Crystal; Case; Functional; Net spin on the atom (in its Voronoi cell) [electrons]
4H-SiC; defect pair of P substituting for Si and N in an interstitial position, 4H polytype, charge +1, spin 1/2, on the quasi-cubic site of Si, about C1 symmetry, nucleus: P with 4 C at 1.73 to 1.82 Å, part of the defect, 1.73 Å from the atom with the most spin; DD-PBE0 on HSE06 geometries; 0.015